Calculations on tetragonal CuYP₂ (P4/nmm, no. 129) (r2SCAN-relaxed structure) with PBEsol yield a ρλ along the a axis at constant λ of 13.0 ×10⁻¹⁶ Ω m², a ρ₀λ product along c (constant mean free path approximation) of 217 ×10⁻¹⁶ Ω m² and a product of bulk resistivity and electron mean free path ρ0λ (constant λ, conductivity averaged over directions) of 19.0 ×10⁻¹⁶ Ω m². Calculations on tetragonal Ta₃B₂ (P4/mbm, no. 127) with PBEsol (remark: not checked against measurements) yield a ρλ along the a axis at constant λ of 17.2 ×10⁻¹⁶ Ω m², a ρ₀λ product along c (constant mean free path approximation) of 11.0 ×10⁻¹⁶ Ω m² and a ρλ averaged over directions at constant λ of 14.5 ×10⁻¹⁶ Ω m².